Calculated properties

r2SCAN with semicore states gives a Ga atom (bonded to 5 O at 1.88 to 2.11 Å) in non-crystalline In–Ga–Zn oxide with [In]:[Ga]:[Zn] = 1:4:1 (pristine, quenched model 7) (remark: such values missed their lab check; a learned potential made the glass) a quadrupole coupling C_Q of ⁷¹Ga of -8.4 MHz.

r2SCAN gives a Ga atom (bonded to 4 O; 2.88 Å from the defect) at an O vacancy holding one H (charge +1; as H on metal; the missing O was bonded to 2 Ga and 1 Zn; nearest metals Ga at 1.7 Å, Zn at 3.0 Å, Ga at 3.0 Å, Ga at 3.2 Å and Ga at 3.5 Å) in amorphous gallium-zinc oxide (2:1 Ga:Zn) (remark: such values missed their lab check; a learned potential made the glass; includes a lasting rearrangement of the glass) a quadrupole coupling C_Q of ⁷¹Ga of 15.0 MHz and a field-gradient asymmetry η of 0.71.

HSE06 on r2SCAN geometries predicts that a Ga atom (bonded to 5 O; 3.70 Å from the defect) at interstitial H (charge +1; as a hydroxyl; nearest metals Zn at 2.3 Å, Zn at 2.4 Å, Zn at 2.4 Å, Zn at 2.6 Å and Ga at 3.6 Å) in amorphous Ga-Zn oxide (Ga:Zn = 1:1) (remark: such values missed their lab check; a learned potential made the glass) has a quadrupole coupling C_Q of ⁷¹Ga of 12.7 MHz.

HSE06 on r2SCAN geometries predicts that a Ga atom (bonded to 4 O; 2.84 Å from the defect) at an O vacancy with two H 4.2 and 7.2 Å away (charge +2; as one H on metal and a hydroxyl; the missing O was bonded to 3 Ga; the metals nearest to the vacant site are Ga at 1.9 Å, Ga at 2.2 Å, Ga at 2.3 Å, Ga at 3.0 Å and Ga at 3.0 Å) in amorphous indium-gallium oxide (1:5 In:Ga) (remark: such values missed their lab check; a learned potential made the glass) has a quadrupole coupling C_Q of ⁷¹Ga of -15.6 MHz.

LAK on r2SCAN geometries gives a Ga atom (bonded to 5 O; 2.67 Å from the defect) at interstitial H (charge -1; as a hydroxyl; nearest metals Ga at 2.4 Å, Ga at 2.6 Å, Ga at 2.6 Å, Ga at 2.7 Å and Ga at 2.8 Å) in amorphous form of Ga2O3 (remark: such values missed their lab check; a learned potential made the glass; metals trap two of the electrons; includes a lasting rearrangement of the glass) a quadrupole coupling C_Q of ⁷¹Ga of -24.8 MHz.

LAK on r2SCAN geometries gives a Ga atom (bonded to 4 O; 3.59 Å from the defect) at an O vacancy holding two H (charge 0; as two H on metals; the missing O was bonded to 1 In, 1 Ga and 1 Zn; nearest metals Zn at 1.8 Å, Ga at 2.1 Å, In at 2.6 Å, Ga at 3.1 Å and Ga at 3.2 Å) in non-crystalline In–Ga–Zn oxide with [In]:[Ga]:[Zn] = 1:2:1 (remark: such values missed their lab check; a learned potential made the glass; the sign means little, as η is near 1) a quadrupole coupling C_Q of ⁷¹Ga of 11.2 MHz.

r2SCAN predicts that a Ga atom (bonded to 4 O; to 5 O without the defect; 2.38 Å from the defect) at an O vacancy holding one H (charge +1; as H on metal; the missing O was bonded to 1 In and 2 Ga; nearest metals Ga at 1.9 Å, In at 2.2 Å, Ga at 2.4 Å, Ga at 2.9 Å and Ga at 3.5 Å) in amorphous In-Ga oxide (In:Ga = 1:1) (remark: such values missed their lab check; a learned potential made the glass) has a quadrupole coupling C_Q of ⁷¹Ga of -30.9 MHz and a field-gradient asymmetry η of 0.17.

LAK on r2SCAN geometries predicts that a Ga atom (bonded to 5 O; to 4 O without the defect; 3.70 Å from the defect) at an O vacancy (charge +2; the missing O was bonded to 2 Ga and 1 Zn; nearest metals Zn at 2.2 Å, Ga at 2.4 Å, Ga at 2.9 Å, Zn at 3.3 Å and Ga at 3.3 Å) in amorphous Ga-Zn oxide (Ga:Zn = 5:1) (remark: such values missed their lab check; a learned potential made the glass; includes a lasting rearrangement of the glass) has a quadrupole coupling C_Q of ⁷¹Ga of 11.5 MHz.

LAK on r2SCAN geometries gives a Ga atom (bonded to 4 O; to 5 O without the defect; 2.70 Å from the defect) at interstitial H (charge +1; as a hydroxyl; nearest metals Zn at 2.3 Å, Zn at 2.6 Å, In at 2.7 Å, Ga at 2.7 Å and Zn at 2.7 Å) in amorphous phase of InGaZnO4 (270 K/ps quench) (remark: such values missed their lab check; a learned potential made the glass) a quadrupole coupling C_Q of ⁷¹Ga of 12.8 MHz.

HSE06 on r2SCAN geometries predicts that a Ga atom (bonded to 5 O; 3.56 Å from the defect) at an O vacancy holding two H (charge +2; as one H on metal and a hydroxyl; the missing O was bonded to 1 In, 2 Ga and 1 Zn; nearest metals Ga at 1.8 Å, Ga at 2.3 Å, In at 2.4 Å, Zn at 2.8 Å and Ga at 3.4 Å) in amorphous In-Ga-Zn oxide (In:Ga:Zn = 2:3:1) (remark: such values missed their lab check; a learned potential made the glass) has a quadrupole coupling C_Q of ⁷¹Ga of 13.1 MHz.

r2SCAN with semicore states gives a Ga atom (bonded to 5 O at 1.84 to 2.06 Å) in amorphous indium-gallium oxide (2:1 In:Ga) (pristine, quenched model 6) (remark: such values missed their lab check; a learned potential made the glass) a quadrupole coupling C_Q of ⁷¹Ga of 14.4 MHz.

r2SCAN predicts that a Ga atom (bonded to 4 O; 2.86 Å from the defect) at an O vacancy holding one H (charge -1; as H on metal; the missing O was bonded to 3 Ga; nearest metals Ga at 1.9 Å, Ga at 2.2 Å, Ga at 2.5 Å, Ga at 2.5 Å and Ga at 2.9 Å) in amorphous In-Ga oxide (In:Ga = 1:2) (remark: such values missed their lab check; a learned potential made the glass; metals trap two of the electrons, and in HSE06 such forms are almost never as stable as charge +1; includes a lasting rearrangement of the glass; the sign means little, as η is near 1) has a quadrupole coupling C_Q of ⁷¹Ga of 18.4 MHz and a field-gradient asymmetry η of 0.96.

HSE06 on r2SCAN geometries predicts that a Ga atom (bonded to 4 O; 3.58 Å from the defect) at interstitial H (charge -1; as H on metal; nearest metals Zn at 1.7 Å, Ga at 1.7 Å, Zn at 2.6 Å, Ga at 3.2 Å and In at 3.3 Å) in non-crystalline In–Ga–Zn oxide with [In]:[Ga]:[Zn] = 1:1:2 (remark: such values missed their lab check; a learned potential made the glass; usually not the lowest form at this charge; includes a lasting rearrangement of the glass; the sign means little, as η is near 1) has a quadrupole coupling C_Q of ⁷¹Ga of -16.5 MHz.

r2SCAN with semicore states predicts that a Ga atom (bonded to 4 O at 1.81 to 1.86 Å) (the 2nd highest in coupling of 3 such) in amorphous In-Ga oxide (In:Ga = 3:1) (defect-free, quenched sample 7) (remark: such values missed their lab check; a learned potential made the glass) has a quadrupole coupling C_Q of ⁷¹Ga of -11.2 MHz.

LAK on r2SCAN geometries gives a Ga atom (with a share of the trapped electrons; neighbours O at 1.92, 1.94 and 1.97 Å; nearest metal Zn at 2.41 Å; 1.82 Å from the defect) at an O vacancy holding one H (charge -1; as H on metal; the missing O was bonded to 1 In, 1 Ga and 1 Zn; nearest metals Ga at 1.8 Å, Zn at 1.9 Å, Zn at 2.5 Å, In at 2.7 Å and Ga at 3.6 Å) in non-crystalline In–Ga–Zn oxide with [In]:[Ga]:[Zn] = 2:1:2 (remark: such values missed their lab check; a learned potential made the glass; it may ionize in a larger cell; metals trap two of the electrons, and in HSE06 such forms are almost never as stable as charge +1) a quadrupole coupling C_Q of ⁷¹Ga of -28.5 MHz and a field-gradient asymmetry η of 0.41.

r2SCAN with semicore states gives a Ga atom (bonded to 4 O at 1.81 to 1.88 Å) (the lower in coupling of 2 such) in amorphous gallium-zinc oxide (1:5 Ga:Zn) (pristine, quenched model 5) (remark: such values missed their lab check; a learned potential made the glass) a quadrupole coupling C_Q of ⁷¹Ga of -13.7 MHz.